Simulation summary

tantalum nitride Ta$_{2}$N (P-3m1), freestanding (01-11) thin film (t = 1.17 nm), 15-atomic-layer slab, both surfaces Ta-terminated, unrelaxed spacing of 0.18 Å to the subsurface N layer, T = 300 K, transport along [2-1-10]; PBEsol on rescaled r²SCAN geometries (remark: not checked against measurements); ballistic conductance per width (Fermi level shifted by -0.2 eV): 7.30 G₀/nm; ballistic conductance per width (Fermi level shifted by -0.1 eV): 8.46 G₀/nm; ballistic conductance per width (Fermi level shifted by +0.1 eV): 9.33 G₀/nm; ballistic conductance per width (Fermi level shifted by +0.2 eV): 10.6 G₀/nm
Mo3Si (Pm-3n), free-standing 0.92 nm thick (100) film, 7 atomic layers, both faces Mo/Si-terminated, 300 K, current along the less conductive in-plane <100> axis; PBEsol on rescaled r²SCAN geometries (remark: not checked against measurements); ballistic conductance per width: 8.51 G₀/nm; ballistic conductance per cross-sectional area: 0.723 ×10¹⁵ S/m²; ratio to the bulk's ballistic conductance per area: 0.892; ratio to the bulk's conductivity (at the same constant relaxation time): 0.578
CuAl2 (I4/mcm), free-standing 1.12 nm thick (101) film, 18 atomic layers, both faces Al-terminated and cut 0.34 Å above the next Cu layer, with 4.3 Cl atoms/nm² adsorbed in an ordered layer on the top face, 300 K, current along [1-1-1]; RPBE on rescaled r²SCAN geometries (remark: not checked against measurements); ballistic conductance per width: 6.46 G₀/nm; ballistic conductance per cross-sectional area: 0.437 ×10¹⁵ S/m²; ratio to the bulk's ballistic conductance per area: 0.449; ratio to the bulk's conductivity (at the same constant relaxation time): 0.273
tantalum silicide TaSi$_{2}$ (P6$_{2}$22), freestanding (10-10) thin film (t = 0.78 nm), 11 atomic planes, both surfaces truncated at the Si plane 0.66 Å above the next Si plane, current in the [1-210] direction at 300 K; RPBE on rescaled r²SCAN geometries (remark: not checked against measurements); ballistic conductance per width: 2.84 G₀/nm; ballistic conductance per cross-sectional area: 0.278 ×10¹⁵ S/m²; ratio to the bulk's ballistic conductance per area: 0.754; ratio to the bulk's conductivity (at the same constant relaxation time): 0.447
niobium arsenide NbAs (I4$_{1}$md), freestanding (112) thin film (t = 0.68 nm), asymmetric slab of 6 atomic layers, ordered O adlayer of 3.2 atoms/nm² on the Nb-terminated top surface, T = 300 K, transport along [11-1]; r2SCAN (remark: not checked against measurements; magnetic here, unlike the bulk, perhaps spuriously; functionals differ widely on its moments; very sensitive to the Fermi level); ballistic conductance per width (Fermi level shifted by -0.2 eV): 1.89 G₀/nm; ballistic conductance per width (Fermi level shifted by -0.1 eV): 1.35 G₀/nm; ballistic conductance per width (Fermi level shifted by +0.1 eV): 0.897 G₀/nm; ballistic conductance per width (Fermi level shifted by +0.2 eV): 1.46 G₀/nm
Al$_{3}$Hf intermetallic (I4/mmm), freestanding (001) thin film (t = 1.99 nm), D0₂₂ structure, 9 atomic layers, Al-terminated on both faces, 300 K, current along [110]; PBEsol + non-self-consistent spin-orbit coupling on rescaled r²SCAN geometries (remark: not checked against measurements); ballistic conductance per width (Fermi level shifted by -0.2 eV): 9.31 G₀/nm; ballistic conductance per width (Fermi level shifted by -0.1 eV): 9.20 G₀/nm; ballistic conductance per width (Fermi level shifted by +0.1 eV): 9.20 G₀/nm; ballistic conductance per width (Fermi level shifted by +0.2 eV): 9.24 G₀/nm
AuAl$_{2}$ intermetallic (Fm-3m), freestanding (110) thin film (t = 0.21 nm), 1-atomic-layer slab, [1-10] transport direction, 300 K; PBEsol + non-self-consistent spin-orbit coupling on rescaled r²SCAN geometries (remark: not checked against measurements); ballistic conductance per width (Fermi level shifted by -0.2 eV): 2.68 G₀/nm; ballistic conductance per width (Fermi level shifted by -0.1 eV): 3.25 G₀/nm; ballistic conductance per width (Fermi level shifted by +0.1 eV): 3.69 G₀/nm; ballistic conductance per width (Fermi level shifted by +0.2 eV): 3.92 G₀/nm
Ni (Fm-3m), freestanding (111) thin film (t = 0.8 nm), 4 atomic layers thick, [10-1] transport direction, T = 300 K; RPBE on rescaled PBEsol geometries (remark: not checked against measurements); ballistic conductance per width (Fermi level shifted by -0.2 eV): 16.5 G₀/nm; ballistic conductance per width (Fermi level shifted by -0.1 eV): 16.8 G₀/nm; ballistic conductance per width (Fermi level shifted by +0.1 eV): 16.5 G₀/nm; ballistic conductance per width (Fermi level shifted by +0.2 eV): 16.1 G₀/nm
palladium silicide PdSi (Pnma), freestanding (001) thin film (t = 1.23 nm), 16-atomic-layer slab, both surfaces Si-terminated, unrelaxed spacing of 0.73 Å to the subsurface Pd layer, T = 300 K, transport along [010]; r2SCAN (remark: not checked against measurements); ballistic conductance per width (Fermi level shifted by -0.2 eV): 8.07 G₀/nm; ballistic conductance per width (Fermi level shifted by -0.1 eV): 8.29 G₀/nm; ballistic conductance per width (Fermi level shifted by +0.1 eV): 8.98 G₀/nm; ballistic conductance per width (Fermi level shifted by +0.2 eV): 7.90 G₀/nm
tantalum silicide Ta$_{2}$Si (I4/mcm), freestanding (100) thin film (t = 0.41 nm), 4 atomic layers, Si-terminated on both sides, T = 300 K, transport along [010]; PBEsol on rescaled r²SCAN geometries (remark: not checked against measurements); ballistic conductance per width (Fermi level shifted by -0.2 eV): 2.91 G₀/nm; ballistic conductance per width (Fermi level shifted by -0.1 eV): 2.78 G₀/nm; ballistic conductance per width (Fermi level shifted by +0.1 eV): 2.78 G₀/nm; ballistic conductance per width (Fermi level shifted by +0.2 eV): 3.33 G₀/nm
molybdenum silicide MoSi$_{2}$ (I4/mmm), freestanding (101) thin film (t = 1.19 nm), 12 atomic layers, Si termination top and bottom, bulk-truncated d$_{12}$(Si–Mo) = 0.99 Å, ordered F adatoms (7.4 nm⁻²) on the top face only, 300 K, I ∥ [010]; RPBE on rescaled r²SCAN geometries (remark: not checked against measurements); ballistic conductance per width (Fermi level shifted by -0.2 eV): 5.91 G₀/nm; ballistic conductance per width (Fermi level shifted by -0.1 eV): 5.26 G₀/nm; ballistic conductance per width (Fermi level shifted by +0.1 eV): 3.73 G₀/nm; ballistic conductance per width (Fermi level shifted by +0.2 eV): 3.11 G₀/nm
Os (P63/mmc), free-standing 0.65 nm thick (0001) film, 3 atomic layers, with 7.7 H atoms/nm² adsorbed in an ordered layer on the top face, 300 K, current along [1-100]; PBEsol on rescaled r²SCAN geometries (remark: not checked against measurements); ballistic conductance per width (Fermi level shifted by -0.2 eV): 10.5 G₀/nm; ballistic conductance per width (Fermi level shifted by -0.1 eV): 11.0 G₀/nm; ballistic conductance per width (Fermi level shifted by +0.1 eV): 11.4 G₀/nm; ballistic conductance per width (Fermi level shifted by +0.2 eV): 11.4 G₀/nm
platinum silicide Pt$_{2}$Si (I4/mmm), freestanding (101) thin film (t = 0.66 nm), 6-atomic-layer slab, both surfaces Pt-terminated, unrelaxed spacing of 0.82 Å to the subsurface Si layer, T = 300 K, transport along [1-1-1]; PBEsol + non-self-consistent spin-orbit coupling on rescaled r²SCAN geometries (remark: not checked against measurements); ballistic conductance per width (Fermi level shifted by -0.2 eV): 3.91 G₀/nm; ballistic conductance per width (Fermi level shifted by -0.1 eV): 3.99 G₀/nm; ballistic conductance per width (Fermi level shifted by +0.1 eV): 4.12 G₀/nm; ballistic conductance per width (Fermi level shifted by +0.2 eV): 4.27 G₀/nm
NbSi2 (P6222), free-standing 0.79 nm thick (10-10) film, 11 atomic layers, both faces Si-terminated and cut 0.66 Å above the next Si layer, 300 K, current along [0001]; PBEsol + non-self-consistent spin-orbit coupling on rescaled r²SCAN geometries (remark: not checked against measurements); ballistic conductance per width (Fermi level shifted by -0.2 eV): 4.57 G₀/nm; ballistic conductance per width (Fermi level shifted by -0.1 eV): 2.84 G₀/nm; ballistic conductance per width (Fermi level shifted by +0.1 eV): 3.63 G₀/nm; ballistic conductance per width (Fermi level shifted by +0.2 eV): 3.68 G₀/nm
TiN (Fm-3m), free-standing 1.06 nm thick (100) film, 5 atomic layers, with 5.6 F atoms/nm² adsorbed in an ordered layer on the top face, 300 K, current along [011]; r2SCAN (remark: not checked against measurements); ballistic conductance per width: 15.4 G₀/nm; ballistic conductance per cross-sectional area: 1.12 ×10¹⁵ S/m²; ratio to the bulk's ballistic conductance per area: 0.895; ratio to the bulk's conductivity (at the same constant relaxation time): 0.785; ratio to the clean film's ballistic conductance (along the same crystal direction): 0.879
nickel silicide NiSi (Pnma), freestanding (010) thin film (t = 3 nm), 18 layers of atoms, upper face decorated with ordered hydrogen adatoms (3.5 nm⁻²), J ∥ [100], T = 300 K; PBEsol on rescaled r²SCAN geometries (remark: not checked against measurements); ballistic conductance per width (Fermi level shifted by -0.2 eV): 18.4 G₀/nm; ballistic conductance per width (Fermi level shifted by -0.1 eV): 18.6 G₀/nm; ballistic conductance per width (Fermi level shifted by +0.1 eV): 21.1 G₀/nm; ballistic conductance per width (Fermi level shifted by +0.2 eV): 22.4 G₀/nm
tantalum nitride TaN (Fm-3m), freestanding (110) thin film (t = 0.47 nm), 3 atomic layers thick, [001] transport direction, T = 300 K; RPBE on rescaled r²SCAN geometries (remark: not checked against measurements; functionals differ widely on its moments); ballistic conductance per width: 5.99 G₀/nm; ballistic conductance per cross-sectional area: 0.987 ×10¹⁵ S/m²; ratio to the bulk's ballistic conductance per area: 0.679; ratio to the bulk's conductivity (at the same constant relaxation time): 0.406
tungsten carbide WC (P-6m2), freestanding (0001) thin film (t = 0.71 nm), thickness 5 atomic layers, two W-terminated surfaces, plus an ordered top-side H adlayer, areal density 6.8 at./nm², T = 300 K, I ∥ [1-100]; PBEsol on rescaled r²SCAN geometries (remark: not checked against measurements); ballistic conductance per width: 6.51 G₀/nm; ballistic conductance per cross-sectional area: 0.713 ×10¹⁵ S/m²; ratio to the bulk's ballistic conductance per area: 2.35; ratio to the bulk's conductivity (at the same constant relaxation time): 1.85; ratio to the clean film's ballistic conductance (along the same crystal direction): 1.14
Os2Al3 (I4/mmm), free-standing 1.88 nm thick (101) film, 31 atomic layers, both faces Al-terminated and cut 0.59 Å above the next Al layer, 300 K, current along [1-1-1]; PBEsol + non-self-consistent spin-orbit coupling on rescaled r²SCAN geometries (remark: not checked against measurements; functionals differ widely on its moments; run without spin, though it may be magnetic); ballistic conductance per width (Fermi level shifted by -0.2 eV): 6.40 G₀/nm; ballistic conductance per width (Fermi level shifted by -0.1 eV): 5.12 G₀/nm; ballistic conductance per width (Fermi level shifted by +0.1 eV): 4.15 G₀/nm; ballistic conductance per width (Fermi level shifted by +0.2 eV): 3.25 G₀/nm
RuSi (Pm-3m), free-standing 3.06 nm thick (100) film, 21 atomic layers, both faces Si-terminated, 300 K, current along [011]; RPBE on rescaled r²SCAN geometries (remark: not checked against measurements); ballistic conductance per width: 19.0 G₀/nm; ballistic conductance per cross-sectional area: 0.475 ×10¹⁵ S/m²; ratio to the bulk's ballistic conductance per area: 1.08; ratio to the bulk's conductivity (at the same constant relaxation time): 0.687
Ir (Fm-3m), freestanding (100) thin film (t = 5.01 nm), 26 atomic layers thick, [011] transport direction, T = 300 K; PBEsol + non-self-consistent spin-orbit coupling on rescaled r²SCAN geometries (remark: not checked against measurements); ballistic conductance per width: 98.0 G₀/nm; ballistic conductance per cross-sectional area: 1.52 ×10¹⁵ S/m²; ratio to the bulk's ballistic conductance per area: 0.785; ratio to the bulk's conductivity (at the same constant relaxation time): 0.685
Al$_{3}$Ti intermetallic (I4/mmm), freestanding (101) thin film (t = 1.83 nm), tI8 D0₂₂ lattice, 21-layer slab cut 0.87 Å above the next Al layer, Al termination top and bottom, at 300 K, current parallel to [1-1-1]; r2SCAN (remark: not checked against measurements); ballistic conductance per width (Fermi level shifted by -0.2 eV): 11.6 G₀/nm; ballistic conductance per width (Fermi level shifted by -0.1 eV): 10.8 G₀/nm; ballistic conductance per width (Fermi level shifted by +0.1 eV): 8.40 G₀/nm; ballistic conductance per width (Fermi level shifted by +0.2 eV): 7.56 G₀/nm
WSi2 (I4/mmm), free-standing 1.14 nm thick (110) film, 5 atomic layers, with 5.6 H atoms/nm² adsorbed in an ordered layer on the top face, 300 K, current along [1-1-1]; PBEsol + non-self-consistent spin-orbit coupling on rescaled r²SCAN geometries (remark: not checked against measurements); ballistic conductance per width: 6.02 G₀/nm; ballistic conductance per cross-sectional area: 0.411 ×10¹⁵ S/m²; ratio to the bulk's ballistic conductance per area: 2.51; ratio to the bulk's conductivity (at the same constant relaxation time): 1.30; ratio to the clean film's ballistic conductance (along the same crystal direction): 1.02
titanium silicide TiSi$_{2}$ (Fddd), freestanding (111) thin film (t = 0.87 nm), shortest axis a, longest axis c, slab of 14 atomic planes terminated by Si on both sides, cut 0.28 Å above the next Si plane, top face carrying an ordered N layer at 4.4 atoms nm⁻², at 300 K with current in the [10-1] direction; PBEsol on rescaled r²SCAN geometries (remark: not checked against measurements); ballistic conductance per width (Fermi level shifted by -0.2 eV): 4.60 G₀/nm; ballistic conductance per width (Fermi level shifted by -0.1 eV): 4.18 G₀/nm; ballistic conductance per width (Fermi level shifted by +0.1 eV): 3.66 G₀/nm; ballistic conductance per width (Fermi level shifted by +0.2 eV): 3.75 G₀/nm